Simulation summary

Formula, Symmetry, Case, Functional, Remark, Result
zinc-blende AlAs, F-43m, Co on Al's site, r2SCAN with HSE06 band edges, this method missed its lab check on levels, zero-phonon transition energy for electron capture by the q = 0 defect 1.46 eV; Franck–Condon relaxation energy on electron trapping by the 0 charge state 0.17 eV; mean phonon energy of the q → q − 1 electron-capture transition with q = 0 38 meV; lower bound on the electron–phonon coupling strength (Huang–Rhys S) for electron capture at defect charge 0 4.5; classical energy barrier to non-radiative electron capture by the defect in charge state 0 2.42 eV; full width at half maximum of the emission band at 300 K for electron capture at charge 0 0.24 eV
MgO, -, Au in an interstitial position (Au_i), r2SCAN with HSE06 band edges, a lower state may be missing; a charge may not be stable, "zero-phonon energy for hole capture at a centre of charge 0 5.18 eV; E_rel (h⁺ capture at q = 0) 1.59 eV; average vibrational quantum for hole capture by a center of charge 0 53 meV; ΔE_b (classical, nonradiative hole capture, q = 0) 2.03 eV; luminescence band width at 300 K for capture of a hole by the defect with charge 0 0.78 eV"
rhombohedral BaTiO3, R3m, Sr on Ti's site, hybrid DFT (HSE06), -, zero-phonon transition energy for electron capture by the q = -1 defect 3.61 eV; Franck–Condon relaxation energy on electron trapping by the -1 charge state 1.46 eV; mean phonon energy of the q → q − 1 electron-capture transition with q = -1 53 meV; lower bound on the electron–phonon coupling strength (Huang–Rhys S) for electron capture at defect charge -1 27.4; classical energy barrier to non-radiative electron capture by the defect in charge state -1 0.79 eV; PL peak position for radiative electron capture by the -1 charge state 2.14 eV
2H-MoS2, -, Be substitutional on Mo (BeMo), r2SCAN+rVV10 with HSE06 band edges, -, zero-phonon energy for hole capture at a centre of charge -2 1.01 eV; E_rel (h⁺ capture at q = -2) 0.06 eV; luminescence band width at 300 K for capture of a hole by the defect with charge -2 0.13 eV
zinc-blende GaP, F-43m, Hf on Ga's site, hybrid DFT (HSE06), this method missed its lab check on levels, "zero-phonon energy for hole capture at a centre of charge 0 1.56 eV; E_rel (h⁺ capture at q = 0) 0.13 eV; average vibrational quantum for hole capture by a center of charge 0 28 meV; lower bound on the HR factor for hole capture at charge 0 4.6; ΔE_b (classical, nonradiative hole capture, q = 0) 3.99 eV; PL band maximum ħω_max for radiative capture of a VBM hole in charge state 0 1.43 eV"
ZrO2, "P4_2/nmc, No. 137", Ru substitutional on Zr (RuZr), DD-RSH-CAM, -, "zero-phonon energy for hole capture at a centre of charge -1 3.58 eV; E_rel (h⁺ capture at q = -1) 1.02 eV; average vibrational quantum for hole capture by a center of charge -1 66 meV; lower bound on the HR factor for hole capture at charge -1 15.4; ΔE_b (classical, nonradiative hole capture, q = -1) 1.61 eV; PL band maximum ħω_max for radiative capture of a VBM hole in charge state -1 2.56 eV"
GaAl7N8, "Cm, No. 8", "As substitutional on N (AsN), ordered alloy, lattice site 2a, coordination shell Al ×3, Ga ×1 at avg. 1.91 Å", DD-RSH-CAM, -, zero-phonon transition energy for electron capture by the q = +1 defect 4.27 eV; Franck–Condon relaxation energy on electron trapping by the +1 charge state 0.65 eV; mean phonon energy of the q → q − 1 electron-capture transition with q = +1 69 meV; lower bound on the electron–phonon coupling strength (Huang–Rhys S) for electron capture at defect charge +1 9.4; classical energy barrier to non-radiative electron capture by the defect in charge state +1 5.02 eV; PL peak position for radiative electron capture by the +1 charge state 3.62 eV
In3AlAs4, "P-43m, No. 215", "Cr substitutional on Al (CrAl), alloy with an ordered atomic arrangement", hybrid DFT (HSE06), this method missed its lab check on levels, "zero-phonon energy for hole capture at a centre of charge -1 0.66 eV; E_rel (h⁺ capture at q = -1) 0.15 eV; average vibrational quantum for hole capture by a center of charge -1 19 meV; lower bound on the HR factor for hole capture at charge -1 7.7; ΔE_b (classical, nonradiative hole capture, q = -1) 0.44 eV; PL band maximum ħω_max for radiative capture of a VBM hole in charge state -1 0.51 eV"
2H-WS2, -, Ru substitutional on W (RuW), hybrid DFT (HSE06), -, zero-phonon transition energy for electron capture by the q = +1 defect 1.28 eV; Franck–Condon relaxation energy on electron trapping by the +1 charge state 0.20 eV; mean phonon energy of the q → q − 1 electron-capture transition with q = +1 21 meV; lower bound on the electron–phonon coupling strength (Huang–Rhys S) for electron capture at defect charge +1 9.7; classical energy barrier to non-radiative electron capture by the defect in charge state +1 1.47 eV; PL peak position for radiative electron capture by the +1 charge state 1.08 eV
α-Al2O3, -, Y substitutional on Al (YAl), r2SCAN with HSE06 band edges + a polaron self-interaction correction, -, zero-phonon transition energy for electron capture by the q = +1 defect 6.91 eV; Franck–Condon relaxation energy on electron trapping by the +1 charge state 1.57 eV; mean phonon energy of the q → q − 1 electron-capture transition with q = +1 83 meV; lower bound on the electron–phonon coupling strength (Huang–Rhys S) for electron capture at defect charge +1 19.0; classical energy barrier to non-radiative electron capture by the defect in charge state +1 4.52 eV; full width at half maximum of the emission band at 300 K for electron capture at charge +1 0.89 eV
zeta-Nb2O5, -, Mo substitutional on Nb (MoNb), hybrid DFT (HSE06), -, "zero-phonon energy for hole capture at a centre of charge 0 2.93 eV; E_rel (h⁺ capture at q = 0) 1.10 eV; average vibrational quantum for hole capture by a center of charge 0 83 meV; lower bound on the HR factor for hole capture at charge 0 13.2; ΔE_b (classical, nonradiative hole capture, q = 0) 0.77 eV; PL band maximum ħω_max for radiative capture of a VBM hole in charge state 0 1.84 eV"
ZnTe, -, Zr substitutional on Zn (ZrZn), r2SCAN+rVV10 with HSE06 band edges, -, zero-phonon energy for hole capture at a centre of charge 0 1.33 eV; E_rel (h⁺ capture at q = 0) 0.30 eV; luminescence band width at 300 K for capture of a hole by the defect with charge 0 0.29 eV
rutile SnO2, "P4_2/mnm, No. 136", Ag substitutional on Sn (AgSn), hybrid DFT (HSE06), -, zero-phonon transition energy for electron capture by the q = 0 defect 1.46 eV; Franck–Condon relaxation energy on electron trapping by the 0 charge state 0.91 eV; mean phonon energy of the q → q − 1 electron-capture transition with q = 0 75 meV; lower bound on the electron–phonon coupling strength (Huang–Rhys S) for electron capture at defect charge 0 12.0; classical energy barrier to non-radiative electron capture by the defect in charge state 0 0.08 eV
GaN, -, Ti substitutional on Ga (TiGa), hybrid DFT (HSE06), this method missed its lab check on levels, "zero-phonon energy for hole capture at a centre of charge 0 2.99 eV; E_rel (h⁺ capture at q = 0) 0.67 eV; average vibrational quantum for hole capture by a center of charge 0 81 meV; lower bound on the HR factor for hole capture at charge 0 8.3; ΔE_b (classical, nonradiative hole capture, q = 0) 2.02 eV; PL band maximum ħω_max for radiative capture of a VBM hole in charge state 0 2.33 eV"
beta-Si3N4, "P6_3/m, No. 176", Pt in an interstitial position (Pt_i), hybrid DFT (HSE06), a lower state may be missing; this method missed its lab check on levels, zero-phonon transition energy for electron capture by the q = +1 defect 3.92 eV; Franck–Condon relaxation energy on electron trapping by the +1 charge state 1.41 eV; mean phonon energy of the q → q − 1 electron-capture transition with q = +1 55 meV; classical energy barrier to non-radiative electron capture by the defect in charge state +1 1.12 eV; PL peak position for radiative electron capture by the +1 charge state 2.51 eV; full width at half maximum of the emission band at 300 K for electron capture at charge +1 0.74 eV
wurtzite BeO, -, As substitutional on O (AsO), DD-RSH-CAM, this method missed its lab check on levels, "zero-phonon energy for hole capture at a centre of charge -1 6.04 eV; E_rel (h⁺ capture at q = -1) 1.20 eV; average vibrational quantum for hole capture by a center of charge -1 113 meV; lower bound on the HR factor for hole capture at charge -1 10.6; ΔE_b (classical, nonradiative hole capture, q = -1) 4.89 eV; PL band maximum ħω_max for radiative capture of a VBM hole in charge state -1 4.84 eV"